Computed values

Task: estimate the r2SCAN+rVV10 shifted to the HSE06 gap result for orthorhombic YLaTe3 (space group Pnma, orthorhombic).
Answer: calculated optical absorption onset relative to Eg 0.54 eV, direct-transition absorption onset at α = 10 × 10⁴ cm⁻¹ 2.09 eV, linear absorption coefficient (direct transitions, 589 nm) 10 per μm and limiting efficiency of a 0.5-micrometre-thick solar cell based on the direct absorption spectrum 12.3 %

Task: estimate the r2SCAN+rVV10 result for C11H15ClN4 (space group P21).
Answer: effective electron mass in the a direction 1.6 mₑ

Q: What does r2SCAN meta-GGA give for tetragonal Ga9AgMg2 (space group P4/mmm, tetragonal)?
A: The magnesium electric field gradient (Vzz) is 0.01 ×10²¹ V/m², the silver electric field gradient (Vzz) is 0.34 ×10²¹ V/m² and the asymmetry parameter η of the Ag EFG tensor is 0.00.

Task: estimate the r2SCAN+SOC result for Cs4SrCa3Br12 (space group Im-3m).
Answer: energy separation between the VBM and the split-off band 0.26 eV, spin splitting of the valence band 0.00 meV, valence-band spin-splitting constant 0.00 eV Å, conduction-electron spin splitting 0.00 meV and linear spin-splitting coefficient of the conduction band 0.00 eV Å

Task: estimate the HSE06 hybrid DFT result for orthorhombic TiLi4O4 (space group Cmcm, orthorhombic).
Answer: calculated lowest direct bandgap 6.53 eV and calculated SOC-corrected band gap 6.46 eV

Q: What does r2SCAN+U give for monoclinic V3FeO8 (space group Cm, monoclinic)?
A: The Pugh's ratio B/G is 2.39, the longitudinal sound velocity is 7.72 km s⁻¹, the speed of sound (transverse waves) is 4.00 km s⁻¹, the vm is 4.48 km s⁻¹, the T_Debye is 590 K and the theoretical minimum κL is 1.7 W/m-K.

Task: estimate the r2SCAN meta-GGA result for tetragonal PtCo2V (space group P4/mmm, tetragonal).
Answer: shear modulus 133 GPa, modulus of elasticity in tension 325 GPa, Poisson's coefficient ν 0.22, density 12.2 g/cm3, bulk modulus under hydrostatic loading 194 GPa and A^U 0.55

Task: estimate the r2SCAN meta-GGA result for rhombohedral Y2NS (space group R3m, rhombohedral).
Answer: cell volume per atom 18.0 Å^3/atom

Q: What does r2SCAN meta-GGA give for monoclinic Am2SrK3O6 (space group C2/m, monoclinic)?
A: The average QTAIM charge of K is 0.81 e, the average QTAIM charge of Sr is 1.55 e, the average QTAIM charge of Am is 2.10 e and the average QTAIM charge of O is -1.36 e.

Task: estimate the r2SCAN meta-GGA result for Ti2Cr4Ge3C3 (space group C2/c).
Answer: plasma energy ħω_p 2.06 eV, rms band velocity at the Fermi level 1.85 ×10⁵ m/s, ρλ 23.7 ×10⁻¹⁶ Ω m², minimum plasma frequency 1.54 eV, largest principal value of ωp 2.28 eV and ρλ along the most favorable axis 19.5 ×10⁻¹⁶ Ω m²

Q: What does r2SCAN meta-GGA give for tetragonal Cu2TlS2 (space group I4/mmm, tetragonal)?
A: The elastic modulus c11 is 92.6 GPa, the elastic modulus c12 is 29.6 GPa, the elastic modulus c13 is 30.1 GPa, the elastic modulus c33 is 65.9 GPa, the elastic modulus c44 is 14.2 GPa and the elastic modulus c66 is 19.2 GPa.

Q: What does r2SCAN meta-GGA give for orthorhombic AgY3N (space group Imma, orthorhombic)?
A: The mean atoms-in-molecules (AIM) basin volume for Y is 17.3 Å^3, the mean atoms-in-molecules (AIM) basin volume for Ag is 40.0 Å^3 and the mean atoms-in-molecules (AIM) basin volume for N is 16.4 Å^3.

Task: estimate the r2SCAN+rVV10 result for cubic CeTe (space group Pm-3m, cubic).
Answer: real part of the relative permittivity at 633 nm 6.7 and imaginary relative permittivity (2nk) at 633 nm 4.5

Task: estimate the r2SCAN meta-GGA result for Ca3Cu2Zn2Si4 (space group Immm).
Answer: reflectance at a wavelength of 450 nm 43 %, reflectance at a wavelength of 550 nm 35 %, reflectance at a wavelength of 633 nm 42 % and reflectance at a wavelength of 650 nm 43 %

Task: estimate the HSE06 hybrid DFT result for monoclinic DyK2SbTe4 (space group P2/m, monoclinic) (remark: 4f levels left out).
Answer: calculated band gap Eg 1.74 eV

Task: estimate the r2SCAN meta-GGA result for tetragonal SnInCd2Pd2Li2 (space group P-4m2, tetragonal).
Answer: Fermi-level DOS including spin-orbit effects 0.26 per eV per atom